amorphous In2O3 (a-In2O3), nearest metal to an H on metal at an O vacancy holding two H (charge +2) / r²SCAN (remark: such values missed their lab check, which had only other elements; a learned potential made the glass) / mean absolute ¹¹⁵In NQCC (C_Q) for 4 sites occupied by In 235 MHz / unsigned quadrupolar coupling C_Q of the ¹¹⁵In nucleus, lowest value among 4 sites where the species is In 85 MHz / ¹¹⁵In quadrupole coupling e²qQ/h (C_Q), largest magnitude among 4 sites occupied by In 338 MHz / 1σ width of the distribution of indium-115 quadrupolar coupling (C_Q) magnitudes over 4 In sites 107 MHz